Simulation summary

At the HISS + transition-state theory with r2SCAN prefactors level, interstitial molecular O₂ in amorphous indium gallium oxide (In:Ga = 1:1) (averaged over sites neighbouring voids) (remark: a learned potential made the glass; not checked against measurements; only 4 of 8 sites gave a value; it may sooner change its charge at most sites; a lower hop is often missed; one hop doesn't show how mobile it is) shows a log10 of the lowest-barrier hop's rate per second, charge 0, O₂ moving to another site, at 100 °C of -25.6, a log10 of the lowest-barrier hop's rate per second, charge 0, O₂ moving to another site, at 250 °C of -14.8 and a log10 of the lowest-barrier hop's rate per second, charge 0, O₂ moving to another site, at 400 °C of -8.7.
At the HSE06 (relaxed in HSE06) + transition-state theory with r2SCAN prefactors level, an O vacancy holding two H in amorphous In-Ga-Zn oxide (In:Ga:Zn = 4:2:3) (avg. over sites) (remark: a learned potential made the glass; not checked against measurements; in r2SCAN it would probably ionise first at some sites; leaves out hops that are too fast for the theory, which lowers the mean) shows a log10 of the hop rate (s⁻¹) for the lowest-barrier H jump between metal atoms, charge state 0, 400 °C of 7.8.
According to HSE06 + transition-state theory with r2SCAN prefactors, an O vacancy holding one H in amorphous In-Nb oxide (In:Nb = 5:1) (mean over sites) (remark: a learned potential made the glass; not checked against measurements) has a common logarithm of the jump frequency in s⁻¹, lowest-barrier step from H on a metal to a hydroxyl group, charge +1, 100 °C of -2.8, a common logarithm of the jump frequency in s⁻¹, lowest-barrier step from H on a metal to a hydroxyl group, charge +1, 250 °C of 1.8 and a common logarithm of the jump frequency in s⁻¹, lowest-barrier step from H on a metal to a hydroxyl group, charge +1, 400 °C of 4.5.
At the HSE06 + transition-state theory with r2SCAN prefactors level, one H atom captured in an O vacancy in a-InGaZnO_x (In:Ga:Zn = 3:2:1) (avg. over sites) (remark: a learned potential made the glass; not checked against measurements; in r2SCAN it would probably ionise first at some sites; leaves out hops that are too fast for the theory, which lowers the mean) shows a log10 of the hop rate (s⁻¹) for the lowest-barrier H jump between metal atoms, charge state +1, 400 °C of 1.3.
At the DD-PBE0 + transition-state theory with r2SCAN prefactors level, Cl_i defect in amorphous In-Ga-Zn oxide, cation ratio In:Ga:Zn = 5:1:3 (avg. over sites) (remark: a learned potential made the glass; not checked against measurements; a lower hop is often missed; one hop doesn't show how mobile it is) shows a log10 Γ for the lowest-barrier hop of Cl to another site, Γ in s⁻¹, q = -1, 100 °C of -8.2, a log10 Γ for the lowest-barrier hop of Cl to another site, Γ in s⁻¹, q = -1, 250 °C of -2.0 and a log10 Γ for the lowest-barrier hop of Cl to another site, Γ in s⁻¹, q = -1, 400 °C of 1.5.
At the DD-PBE0 + transition-state theory with r2SCAN prefactors level, fluorine substituting for oxygen in amorphous indium zinc oxide with In:Zn = 1:3 (avg. over sites) (remark: a learned potential made the glass; not checked against measurements; a lower hop is often missed; one hop doesn't show how mobile it is) shows a log10 Γ for the lowest-barrier hop of F to another site, Γ in s⁻¹, q = +1, 100 °C of -9.2, a log10 Γ for the lowest-barrier hop of F to another site, Γ in s⁻¹, q = +1, 250 °C of -2.9 and a log10 Γ for the lowest-barrier hop of F to another site, Γ in s⁻¹, q = +1, 400 °C of 0.6.
At the HISS + transition-state theory with r2SCAN prefactors level, O vacancy in amorphous In–Zn–O with a cation ratio In:Zn of 2:1 (avg. over sites) (remark: a learned potential made the glass; not checked against measurements; only 7 of 32 sites gave a value; in r2SCAN it would probably ionise first at most sites; a larger cell would probably lower r2SCAN's barrier at most sites) shows a log10 of the vacancy jump rate in Hz at 100 °C, lowest-barrier jump, charge state 0 of -8.6, a log10 of the vacancy jump rate in Hz at 250 °C, lowest-barrier jump, charge state 0 of -2.2 and a log10 of the vacancy jump rate in Hz at 400 °C, lowest-barrier jump, charge state 0 of 1.3.
According to HSE06 + transition-state theory with r2SCAN prefactors, interstitial H in non-crystalline In-Sc oxide of metal ratio In:Sc = 5:1 (avg. over sites) (remark: a learned potential made the glass; not checked against measurements; only 4 of 12 sites gave a value; in r2SCAN it would probably ionise first at most sites) has a common logarithm of the jump frequency in s⁻¹, lowest-barrier step from H on a metal to a hydroxyl group, charge -1, 100 °C of 0.2, a common logarithm of the jump frequency in s⁻¹, lowest-barrier step from H on a metal to a hydroxyl group, charge -1, 250 °C of 3.9 and a common logarithm of the jump frequency in s⁻¹, lowest-barrier step from H on a metal to a hydroxyl group, charge -1, 400 °C of 6.0.
At the HISS + transition-state theory with r2SCAN prefactors level, chlorine interstitial (Cl_i) in amorphous In₂O₃ (avg. over sites) (remark: a learned potential made the glass; not checked against measurements; a lower hop is often missed; one hop doesn't show how mobile it is) shows a log10 Γ for the lowest-barrier hop of Cl to another site, Γ in s⁻¹, q = -1, 100 °C of -12.1, a log10 Γ for the lowest-barrier hop of Cl to another site, Γ in s⁻¹, q = -1, 250 °C of -4.9 and a log10 Γ for the lowest-barrier hop of Cl to another site, Γ in s⁻¹, q = -1, 400 °C of -0.9.
At the HSE06 (relaxed in HSE06) + transition-state theory with r2SCAN prefactors level, interstitial O in amorphous InGaZnO4 (cooled at 270 K/ps) (mean over sites) (remark: a learned potential made the glass; not checked against measurements; it may sooner change its charge at some sites; a lower hop is often missed) shows a log10 of the excess oxide-ion jump frequency per second via the lowest-barrier path, q = -2, at 100 °C of 2.1, a log10 of the excess oxide-ion jump frequency per second via the lowest-barrier path, q = -2, at 250 °C of 5.1 and a log10 of the excess oxide-ion jump frequency per second via the lowest-barrier path, q = -2, at 400 °C of 6.8.
At the HSE06 (relaxed in HSE06) + transition-state theory with r2SCAN prefactors level, F_O in amorphous In-Ga-Zn-O (In:Ga:Zn = 2:1:1) (avg. over sites) (remark: a learned potential made the glass; not checked against measurements; a lower hop is often missed; one hop doesn't show how mobile it is) shows a log10 Γ for the lowest-barrier hop of F to another site, Γ in s⁻¹, q = +1, 100 °C of -11.6, a log10 Γ for the lowest-barrier hop of F to another site, Γ in s⁻¹, q = +1, 250 °C of -4.4 and a log10 Γ for the lowest-barrier hop of F to another site, Γ in s⁻¹, q = +1, 400 °C of -0.4.
According to DD-PBE0 + transition-state theory with r2SCAN prefactors, an O vacancy in amorphous Al-Sn-Zn oxide (Al:Sn:Zn = 1:2:4) (mean over sites) (remark: a learned potential made the glass; not checked against measurements) has a log10 of the vacancy jump rate in Hz at 100 °C, lowest-barrier jump, charge state +2 of 3.9, a log10 of the vacancy jump rate in Hz at 250 °C, lowest-barrier jump, charge state +2 of 6.5 and a log10 of the vacancy jump rate in Hz at 400 °C, lowest-barrier jump, charge state +2 of 8.0.
According to HSE06 + transition-state theory with r2SCAN prefactors, an O vacancy holding one H in amorphous In-Al oxide (In:Al = 2:1) (avg. over sites) (remark: a learned potential made the glass; not checked against measurements) has a common logarithm of the jump frequency in s⁻¹, lowest-barrier step from H on a metal to a hydroxyl group, charge +1, 100 °C of -0.3, a common logarithm of the jump frequency in s⁻¹, lowest-barrier step from H on a metal to a hydroxyl group, charge +1, 250 °C of 3.5 and a common logarithm of the jump frequency in s⁻¹, lowest-barrier step from H on a metal to a hydroxyl group, charge +1, 400 °C of 5.7.
At the DD-PBE0 + transition-state theory with r2SCAN prefactors level, two H at a single O vacancy site in amorphous Ga Zn oxide with Ga and Zn in the atomic ratio 1:1 (avg. over sites) (remark: a learned potential made the glass; not checked against measurements) shows a log10(Γ/s⁻¹) of the minimum-barrier 2 H(metal) → H(metal) + hydroxyl transition, q = 0, T = 100 °C of -6.7, a log10(Γ/s⁻¹) of the minimum-barrier 2 H(metal) → H(metal) + hydroxyl transition, q = 0, T = 250 °C of -1.0 and a log10(Γ/s⁻¹) of the minimum-barrier 2 H(metal) → H(metal) + hydroxyl transition, q = 0, T = 400 °C of 2.1.
At the DD-PBE0 + transition-state theory with r2SCAN prefactors level, interstitial molecular N₂ in amorphous gallium zinc oxide (Ga:Zn = 2:1) (averaged over sites neighbouring voids) (remark: a learned potential made the glass; not checked against measurements; a lower hop is often missed; one hop doesn't show how mobile it is) shows a log10 of the lowest-barrier hop's rate per second, charge 0, N₂ moving to another site, at 100 °C of -6.9, a log10 of the lowest-barrier hop's rate per second, charge 0, N₂ moving to another site, at 250 °C of -1.4 and a log10 of the lowest-barrier hop's rate per second, charge 0, N₂ moving to another site, at 400 °C of 1.6.
At the DD-PBE0 + transition-state theory with r2SCAN prefactors level, H_i defect in amorphous In-Sn-Zn oxide, cation ratio In:Sn:Zn = 4:1:1 (avg. over sites) (remark: a learned potential made the glass; not checked against measurements; only 5 of 18 sites gave a value; in r2SCAN it would probably ionise first at some sites; a larger cell would probably lower r2SCAN's barrier at most sites) shows a common logarithm of the jump frequency in s⁻¹, lowest-barrier step from H on a metal to a hydroxyl group, charge -1, 100 °C of 3.4, a common logarithm of the jump frequency in s⁻¹, lowest-barrier step from H on a metal to a hydroxyl group, charge -1, 250 °C of 6.3 and a common logarithm of the jump frequency in s⁻¹, lowest-barrier step from H on a metal to a hydroxyl group, charge -1, 400 °C of 8.0.
At the DD-PBE0 + transition-state theory with r2SCAN prefactors level, Cl on O's site in amorphous Ga-Zn oxide (Ga:Zn = 1:2) (mean over sites) (remark: a learned potential made the glass; not checked against measurements; a lower hop is often missed; one hop doesn't show how mobile it is) shows a log10 Γ for the lowest-barrier hop of Cl to another site, Γ in s⁻¹, q = +1, 100 °C of -12.3, a log10 Γ for the lowest-barrier hop of Cl to another site, Γ in s⁻¹, q = +1, 250 °C of -4.9 and a log10 Γ for the lowest-barrier hop of Cl to another site, Γ in s⁻¹, q = +1, 400 °C of -0.8.
At the DD-PBE0 + transition-state theory with r2SCAN prefactors level, interstitial H in non-crystalline In-Y oxide of metal ratio In:Y = 5:1 (avg. over sites) (remark: a learned potential made the glass; not checked against measurements) shows a log10 proton hopping rate [s⁻¹], lowest-Ea jump to a neighboring O, charge +1, 100 °C of 4.8 and a log10 proton hopping rate [s⁻¹], lowest-Ea jump to a neighboring O, charge +1, 250 °C of 7.2.
At the r2SCAN + transition-state theory level, O_i defect in amorphous In-Ga-Zn oxide, cation ratio In:Ga:Zn = 3:1:1 (avg. over sites) (remark: a learned potential made the glass; not checked against measurements; it may sooner change its charge at most sites; a lower hop is often missed) shows a log10 of the excess oxide-ion jump frequency per second via the lowest-barrier path, q = -2, at 100 °C of 1.0, a log10 of the excess oxide-ion jump frequency per second via the lowest-barrier path, q = -2, at 250 °C of 4.5 and a log10 of the excess oxide-ion jump frequency per second via the lowest-barrier path, q = -2, at 400 °C of 6.4.
According to r2SCAN + transition-state theory, H_i defect in amorphous In-Ga-Zn oxide, cation ratio In:Ga:Zn = 1:3:2 (avg. over sites) (remark: a learned potential made the glass; not checked against measurements) has a log10 proton hopping rate [s⁻¹], lowest-Ea jump to a neighboring O, charge +1, 100 °C of 4.5 and a log10 proton hopping rate [s⁻¹], lowest-Ea jump to a neighboring O, charge +1, 250 °C of 6.8.
According to DD-PBE0 + transition-state theory with r2SCAN prefactors, F_O in amorphous In-Ga-Zn-O (In:Ga:Zn = 4:1:1) (avg. over sites) (remark: a learned potential made the glass; not checked against measurements; a lower hop is often missed; one hop doesn't show how mobile it is) has a log10 Γ for the lowest-barrier hop of F to another site, Γ in s⁻¹, q = +1, 100 °C of -8.8, a log10 Γ for the lowest-barrier hop of F to another site, Γ in s⁻¹, q = +1, 250 °C of -2.5 and a log10 Γ for the lowest-barrier hop of F to another site, Γ in s⁻¹, q = +1, 400 °C of 1.0.
At the r2SCAN + transition-state theory level, one H bound in an O vacancy of amorphous InGaSnZnO (atomic ratio In:Ga:Sn:Zn = 2:1:1:2) (avg. over sites) (remark: a learned potential made the glass; not checked against measurements) shows a log10 of the hop rate (s⁻¹) for the lowest-barrier H jump between metal atoms, charge state +1, 100 °C of -6.2, a log10 of the hop rate (s⁻¹) for the lowest-barrier H jump between metal atoms, charge state +1, 250 °C of -0.5 and a log10 of the hop rate (s⁻¹) for the lowest-barrier H jump between metal atoms, charge state +1, 400 °C of 2.7.